Computed values

Task: estimate the DFT-r2SCAN result for Ga2Co4FeMn (R-3m) (remark: metallic, and in good metals electrons carry most of the heat).
Answer: K/μ 1.91, longitudinal wave velocity 6.02 km/s, shear sound velocity 3.34 km/s, average elastic wave velocity v_m 3.72 km/s, Debye temperature 492 K and theoretical minimum κ_L 1.4 W/(m K)

Task: estimate the DFT-r2SCAN result for ZrInAuS3 (Cmcm).
Answer: K/μ 2.10, longitudinal wave velocity 4.01 km/s, shear sound velocity 2.16 km/s, average elastic wave velocity v_m 2.42 km/s, Debye temperature 253 K and theoretical minimum κ_L 0.58 W/(m K)

Task: estimate the r2SCAN+rVV10 result for C14H12CuN2O8S2 (P-1).
Answer: K/μ 2.03, longitudinal wave velocity 3.80 km/s, shear sound velocity 2.07 km/s, average elastic wave velocity v_m 2.31 km/s, Debye temperature 323 K and theoretical minimum κ_L 0.97 W/(m K)

Task: estimate the DFT-r2SCAN result for Rb3HSe2O8 (C2/c).
Answer: K/μ 2.04, longitudinal wave velocity 3.24 km/s, shear sound velocity 1.77 km/s, average elastic wave velocity v_m 1.97 km/s, Debye temperature 227 K and theoretical minimum κ_L 0.57 W/(m K)

Q: What does DFT-r2SCAN give for alpha-GaLiO2?
A: The K/μ is 1.61, the longitudinal wave velocity is 7.09 km/s, the shear sound velocity is 4.14 km/s, the average elastic wave velocity v_m is 4.59 km/s, the Debye temperature is 662 K and the theoretical minimum κ_L is 2.0 W/(m K).
In the lab, GaLiO2 (orthorhombic, class 2mm, Pna21) shows a transverse speed of sound of 3500 m/s (piezoelectrically stiffened shear mode v4D).

Task: estimate the DFT-r2SCAN result for Mg2Si2As3P (C2).
Answer: K/μ 2.05, longitudinal wave velocity 5.87 km/s, shear sound velocity 3.19 km/s, average elastic wave velocity v_m 3.56 km/s, Debye temperature 374 K and theoretical minimum κ_L 0.85 W/(m K)

Q: What does DFT-r2SCAN give for CuNi3La2As4 (P-4m2) (remark: metallic, and in good metals electrons carry most of the heat)?
A: The K/μ is 2.16, the longitudinal wave velocity is 4.92 km/s, the shear sound velocity is 2.63 km/s, the average elastic wave velocity v_m is 2.94 km/s, the Debye temperature is 339 K and the theoretical minimum κ_L is 0.85 W/(m K).

Task: estimate the DFT-r2SCAN result for AgCaP3O9 (P-1).
Answer: K/μ 2.46, longitudinal wave velocity 5.34 km/s, shear sound velocity 2.74 km/s, average elastic wave velocity v_m 3.07 km/s, Debye temperature 392 K and theoretical minimum κ_L 1.1 W/(m K)

Task: estimate the r2SCAN+U result for MnNiDy2O6 (P21/c).
Answer: K/μ 2.11, longitudinal wave velocity 6.27 km/s, shear sound velocity 3.38 km/s, average elastic wave velocity v_m 3.77 km/s, Debye temperature 508 K and theoretical minimum κ_L 1.5 W/(m K)

Task: estimate the r2SCAN+rVV10 result for La6Sb5P (C2/m) (remark: metallic, and in good metals electrons carry most of the heat).
Answer: K/μ 1.70, longitudinal wave velocity 4.18 km/s, shear sound velocity 2.40 km/s, average elastic wave velocity v_m 2.67 km/s, Debye temperature 246 K and theoretical minimum κ_L 0.48 W/(m K)

Task: estimate the r2SCAN+rVV10 result for Tl2B2Se7 (C2/c).
Answer: K/μ 2.73, longitudinal wave velocity 2.50 km/s, shear sound velocity 1.24 km/s, average elastic wave velocity v_m 1.39 km/s, Debye temperature 141 K and theoretical minimum κ_L 0.32 W/(m K)

Task: estimate the DFT-r2SCAN result for belovite-type NaSr3GdP3O12F.
Answer: K/μ 2.02, longitudinal wave velocity 5.55 km/s, shear sound velocity 3.03 km/s, average elastic wave velocity v_m 3.38 km/s, Debye temperature 423 K and theoretical minimum κ_L 1.1 W/(m K)

Q: What does r2SCAN+rVV10 give for La4CTe2S (P2/m) (remark: metallic, and in good metals electrons carry most of the heat)?
A: The K/μ is 1.80, the longitudinal wave velocity is 4.50 km/s, the shear sound velocity is 2.54 km/s, the average elastic wave velocity v_m is 2.83 km/s, the Debye temperature is 277 K and the theoretical minimum κ_L is 0.58 W/(m K).

Q: What does DFT-r2SCAN give for CoNiPd2As2 (Ibam) (remark: metallic, and in good metals electrons carry most of the heat)?
A: The K/μ is 5.37, the longitudinal wave velocity is 4.66 km/s, the shear sound velocity is 1.80 km/s, the average elastic wave velocity v_m is 2.04 km/s, the Debye temperature is 253 K and the theoretical minimum κ_L is 0.79 W/(m K).

Task: estimate the r2SCAN+U result for Cr2Zn2O7 (Cm).
Answer: K/μ 2.79, longitudinal wave velocity 6.13 km/s, shear sound velocity 3.02 km/s, average elastic wave velocity v_m 3.39 km/s, Debye temperature 440 K and theoretical minimum κ_L 1.3 W/(m K)

Task: estimate the r2SCAN+rVV10 result for Bi4NiLa2 (P-4m2) (remark: metallic, and in good metals electrons carry most of the heat).
Answer: K/μ 1.99, longitudinal wave velocity 3.31 km/s, shear sound velocity 1.82 km/s, average elastic wave velocity v_m 2.03 km/s, Debye temperature 196 K and theoretical minimum κ_L 0.41 W/(m K)